Computed values

## single Ca atom on freestanding 1T-SnS<sub>2</sub> monolayer with two S vacancies at nearest sites on opposite faces, where it lands
r2SCAN+rVV10 results
atoms-in-molecules (AIM) charge on Ca: 1.52 e
m<sub>Hirshfeld</sub>(Ca): 0.00 μ_B
net spin magnetization: 0.0 μ_B
r<sub>min</sub>(Ca–S): 2.60 Å

## added Ca atom in a-La<sub>2</sub>Si<sub>2</sub>O<sub>7</sub>, charge +2, mean over cells
r²SCAN results
remark: a learned potential made the glass
Bader charge of calcium (Ca) at the saddle point of the diffusion hop: 1.60 e
total magnetisation at the diffusion saddle point: 0.0 μ_B
Ca nearest-neighbor distance at the top of the migration barrier: 2.28 Å
saddle-point strain energy of the amorphous network during migration: 2.76 eV

## one Ca atom on free-standing single-layer 1T-PtSe<sub>2</sub> with one Pt atom removed, where it lands from below
r2SCAN+rVV10 results
remark: the atom pulls one of the sheet's from its place
atoms-in-molecules (AIM) charge on Ca: 1.49 e
m<sub>Hirshfeld</sub>(Ca): 0.00 μ_B
net spin magnetization: 0.0 μ_B
r<sub>min</sub>(Ca–Se): 2.80 Å
r<sub>min</sub>(Ca–Pt): 3.16 Å

## monoclinic HfO2 (P21/c), Ca on Hf's site next to interstitial F, charge -3, atom: Ca with 7 O at 2.23 to 2.47 Å and 1 F at 2.47 Å, part of the defect
r²SCAN results
ground-state Bader charge of Ca: 1.58 e